Calculated properties

GGA-PBE predicts that MgSnN2 (magnesium tin nitride) (space group R3m) has an elastic stiffness coefficient c44 of 44.76 GPa.
MACE-MPA-0 (machine-learned potential) predicts that HfVTiO6 (space group P3m1) has an elastic stiffness coefficient c44 of 142.6 GPa.
GGA-PBE predicts that Na2CuInP2 (space group P-4m2) (remark: doubtful) has an elastic stiffness coefficient c44 of 18.54 GPa, an isotropic Poisson ratio (VRH) of 0.324, a longitudinal sound speed in the polycrystalline material of 4.109 km s⁻¹, a transverse acoustic velocity v_T in polycrystalline form of 2.095 km s⁻¹ and a θ_D from the mean sound velocity of 256.3 K.
In the lab, Cu (Fm-3m) shows a C44 of 75.3 GPa (fcc, single crystal, 298 K). GGA-PBE gives Cu (space group Fm-3m) an elastic stiffness coefficient c44 of 79.83 GPa.
PET-OMat-S (machine-learned potential) predicts that IrNiSi4 (space group R-3m) has an elastic stiffness coefficient c44 of 37.36 GPa, an isotropic Poisson ratio (VRH) of 0.401, a longitudinal sound speed in the polycrystalline material of 5.397 km s⁻¹, a transverse acoustic velocity v_T in polycrystalline form of 2.193 km s⁻¹ and a θ_D from the mean sound velocity of 303.0 K.
PET-OMAD-S (machine-learned potential) gives GaBAs2 (space group P-4m2) (on the lattice of GaBP2) an elastic stiffness coefficient c44 of 62.12 GPa, an isotropic Poisson ratio (VRH) of 0.357, a longitudinal sound speed in the polycrystalline material of 6.224 km s⁻¹, a transverse acoustic velocity v_T in polycrystalline form of 2.932 km s⁻¹ and a θ_D from the mean sound velocity of 394.8 K.
MACE-MPA-0 (machine-learned potential) predicts that EuTiO2S (space group P4/mmm) has an elastic stiffness coefficient c44 of 44.86 GPa, an isotropic Poisson ratio (VRH) of 0.277, a longitudinal sound speed in the polycrystalline material of 6.317 km s⁻¹, a transverse acoustic velocity v_T in polycrystalline form of 3.510 km s⁻¹ and a θ_D from the mean sound velocity of 470.4 K.
MACE-MPA-0 (machine-learned potential) gives InGa2Al3As6 (space group P31m) an elastic stiffness coefficient c44 of 24.02 GPa, an isotropic Poisson ratio (VRH) of 0.307, a theoretical Vickers hardness (H_v, empirical model) of 4.539 GPa, a longitudinal sound speed in the polycrystalline material of 4.935 km s⁻¹, a transverse acoustic velocity v_T in polycrystalline form of 2.604 km s⁻¹ and a θ_D from the mean sound velocity of 298.5 K.